crystal & symmetry & case & experiment & theory & result \\
\hline
orthorhombic Ca$_{3}$Zn$_{4}$Sb$_{4}$ & Immm & - & - & DFT-PBEsol & density 5.535 g/cm^3; nearest-neighbor distance averaged over all atoms 2.852 angstrom; a 4.172 angstrom; cell length b 8.807 angstrom; unit-cell parameter c 14.19 angstrom; avg. 1NN shell distance (Sb site) 2.900 angstrom \\
LaScAl2O6 & P4/mmm & - & - & DFT-PBE & density 5.318 g/cm^3; nearest-neighbor distance averaged over all atoms 2.003 angstrom; a 3.737 angstrom; unit-cell parameter c 7.464 angstrom; mean distance between the scandium site and the 12 closest atoms 2.602 angstrom \\
1T-titanium ditelluride & - & - & density 6.34 g/cm³ (hexagonal), a = 3.757 Å (CdI2 type) & PBE+D3(BJ) & density 6.659 g/cm^3; nearest-neighbor distance averaged over all atoms 2.748 angstrom; a 3.698 angstrom; unit-cell parameter c 6.382 angstrom; mean distance between the tellurium site and the 3 closest atoms 2.748 angstrom \\
α-lithia & - & +1.2% biaxial strain parallel to (001) & unstrained Li2O (Fm-3m): density 2.013 g/cm³ (given as specific gravity) & DFT-PBE & density 1.961 g/cm^3; nearest-neighbor distance averaged over all atoms 2.018 angstrom; minimum first-shell distance around Li 2.018 angstrom; longest Li–X distance (X = first-shell neighbor) 2.018 angstrom; strain perpendicular to the (001) plane -0.217 % \\